First-principles data

NH2/NH-terminated β-Si3N4(0001) (6.0 NH2 nm⁻², 6.0 NH nm⁻²), band of the N-H stretch of weakly hydrogen-bonded NH bonded to two Si (one mode per cell) at the reacting site after the step Ru(chd)(CO)3 → Ru(chd)(CO)2* + CO (chd = 1,3-cyclohexadiene), slab model with a cell area of 1.5 nm² / GGA-PBEsol (remark: such values missed their lab check in r2SCAN+rVV10; the product may have lower forms) / harmonic vibrational frequency 3328 1/cm
(110)-oriented germanium with hydrogen surface termination outside the reaction site, band of the bend of GeH bonded to three Ge (4 modes per cell) beside the reacting site before the step B2H6(g) → BH3* + BH3(g) (at two bonded surface atoms (bare Ge and bare Ge)), slab model with a cell area of 1.4 nm² / GGA-PBEsol / intensity-weighted harmonic frequency ΣI_iω_i/ΣI_i 541 1/cm
monoclinic HfO2 (space group P21/c), W on Hf's site next to interstitial H, charge 0, C1 symmetry, local vibrational mode: the 2nd highest of 3, a bend or wag of H across its bond to W / RPBE at r2SCAN's lattice / harmonic frequency 1218 1/cm
α-cristobalite SiO2(101) with 4.9 single silanols per nm², band of the O-H stretch of weakly hydrogen-bonded OH bonded to Si (the lower in wavenumber of 2 such; 4 modes per cell) at the reacting site before the step O-H* + HfCp2Cl2 → O-Hf(C5H5)2Cl* + HCl, 1.6 nm² cell / rev-vdW-DF2 (remark: such values missed their lab check in r2SCAN+rVV10) / intensity-weighted harmonic frequency ΣI_iω_i/ΣI_i 3538 1/cm
pristine W(110) slab, band of the rock of CH3 bonded to N (the 3rd highest in wavenumber of 3 such; one mode per cell) at the reacting site after the step SiMe3(NMe2) → SiMe3* + NMe2*, slab model with a cell area of 1.1 nm² / rev-vdW-DF2 (remark: such values missed their lab check in r2SCAN+rVV10; the product may have lower forms) / harmonic vibrational frequency 1044 1/cm
4H-SiC (space group P63mc), Si on C's site next to Si on C's site, 4H polytype, charge 0, Cs symmetry, local vibrational mode: the 3rd highest of 5, in a phonon gap / HSE06 at r2SCAN's lattice (remark: its lab check passed, but had no case like this) / harmonic frequency 675 1/cm
pristine Mo(110) slab, band of the antisymmetric C-H stretch of CH3 bonded to N (2 modes per cell) at the reacting site after the step SiMe3(NMe2) → SiMe3* + NMe2*, slab model with a cell area of 1.1 nm² / rev-vdW-DF2 (remark: such values missed their lab check in r2SCAN+rVV10; the product may have lower forms) / intensity-weighted harmonic frequency ΣI_iω_i/ΣI_i 2926 1/cm
Si(100)-(2×1), with one H on each dimer atom, band of the symmetric C-H stretch of CH3 bonded to C (one mode per cell) at the reacting site after the step Si-H* + Ru(EtCp)(dmpd) → Si-Ru(EtCp)* + Hdmpd (dmpd = 2,4-dimethylpentadienyl), 1.2 nm² cell / GGA-PBEsol (remark: the product may have lower forms) / harmonic vibrational frequency 2942 1/cm
hydroxyl-terminated α-Al2O3(0001) (15.3 μ-OH/nm²), band of the Ru-C stretch of C bonded to three C and Ru (mixed with the antisymmetric Ru-C stretch of CH bonded to two C and Ru; one mode per cell) at the reacting site after the step O-H* + Ru(EtCp)2 → O-Ru(EtCp)* + EtCpH, slab model with a cell area of 1.4 nm² / GGA-PBEsol (remark: such values missed their lab check in r2SCAN+rVV10; the product may have lower forms) / harmonic vibrational frequency 448 1/cm
cubic Y2O3 (space group Ia-3), Hf on Y's site next to interstitial H, charge 0, C1 symmetry, local vibrational mode: the highest of 3 / RPBE at r2SCAN's lattice / harmonic frequency 1139 1/cm
Si2N2O (amorphous surface, NH2: 1.7 nm⁻², OH: 3.4 nm⁻², NH: 3.4 nm⁻²), band of the Si-N stretch of NH2 bonded to Si (2 modes per cell), slab model with a cell area of 1.2 nm² / rev-vdW-DF2 (remark: such values missed their lab check in r2SCAN+rVV10; one small patch, and a learned potential made the glass) / intensity-weighted harmonic frequency ΣI_iω_i/ΣI_i 860 1/cm
hydroxylated (0001) surface of hexagonal La2O3 with 10.0 OH groups per square nanometer, band of the O-H stretch of OH bonded to three La (3 modes per cell) at the reacting site after the step O-H* + MoO2Cl2 → O-MoO2Cl* + HCl, slab model with a cell area of 1.2 nm² / GGA-PBEsol (remark: such values missed their lab check in r2SCAN+rVV10; one of several forms of this termination; the product may have lower forms) / intensity-weighted harmonic frequency ΣI_iω_i/ΣI_i 3684 1/cm
MgO (space group Fm-3m), B on Mg's site next to Ga on Mg's site, charge 0, Cs symmetry, local vibrational mode: the highest of 3, an asymmetric O-B-O stretch / HSE06 at r2SCAN's lattice (remark: its lab check passed, but had no case like this) / harmonic frequency 1281 1/cm
GaN(10-10) surface with each top-layer Ga capped by one NH2 and each top-layer N by one H, band of the N-H stretch of weakly hydrogen-bonded NH bonded to three Ga (one mode per cell) at the reacting site before the step N-H* + SiMe3(NMe2) → N-SiMe3* + HNMe2, slab model with a cell area of 1.0 nm² / r2SCAN+rVV10 / harmonic vibrational frequency 3329 1/cm / harmonic wavenumber after deuteration (H → D) 2432 1/cm
pristine Rh(111) slab, band of the symmetric C-H stretch of CH3 bonded to Al (one mode per cell) at the reacting site before the step Cl* + AlMe2* → AlMe2Cl (earlier: AlMe2Cl monomer dissociates at its bond to Cl), slab model with a cell area of 1.0 nm² / GGA-PBEsol (remark: such values missed their lab check in r2SCAN+rVV10) / harmonic vibrational frequency 2946 1/cm
C (space group Fd-3m), Be on C's site next to interstitial H, charge 0, Cs symmetry, local vibrational mode: the 3rd highest of 3 / RPBE at r2SCAN's lattice (remark: may depend on the cell's size and k-points) / harmonic frequency 1355 1/cm
wurtzite AlN (space group P63mc), Be on Al's site next to Si on Al's site, charge 0, C1 symmetry, local vibrational mode: the highest of 2, mostly of atoms other than the defect's Si and Be, in a phonon gap / r²SCAN (remark: its lab check passed, but had no case like this) / harmonic frequency 599 1/cm
bare Ir(111), band of the antisymmetric N-C stretch of CH3 bonded to N (mixed with the rock of CH3 bonded to N; the lower in wavenumber of 2 such; one mode per cell) at the reacting site before the step SiMe3* → SiMe2* + Me* (earlier: SiMe3(NMe2) dissociates at its bond to NMe2), 1.0 nm² cell / r2SCAN+rVV10 (remark: such values missed their lab check in r2SCAN+rVV10) / harmonic vibrational frequency 1010 1/cm / harmonic wavenumber after deuteration (H → D) 795 1/cm
amorphous InGaZnO4 with 6.9 OH per nm², band of the O-H stretch of weakly hydrogen-bonded OH bonded to Ga (one mode per cell) at the reacting site after the step O-H* + AlMe3 → O-AlMe2* + CH4, 1.2 nm² cell / rev-vdW-DF2 (remark: such values missed their lab check in r2SCAN+rVV10; one small patch, and a learned potential made the glass; the product may have lower forms) / harmonic vibrational frequency 3633 1/cm
hydroxyl-covered monoclinic ZrO2(-111) with 4.5 bridged OH groups per nm², band of the Zr-O stretch of O bonded to Hf and Zr (mixed with the symmetric Hf-O stretch of O bonded to Hf and Zr; the higher in wavenumber of 2 such; one mode per cell) at the reacting site after the step O-H* + O-HfCl3* → (O)2HfCl2* + HCl (earlier: HfCl4 binds at O-H and loses Cl as HCl), slab model with a cell area of 1.3 nm² / r2SCAN+rVV10 (remark: such values missed their lab check in r2SCAN+rVV10; the product may have lower forms) / harmonic vibrational frequency 729 1/cm / harmonic wavenumber after deuteration (H → D) 740 1/cm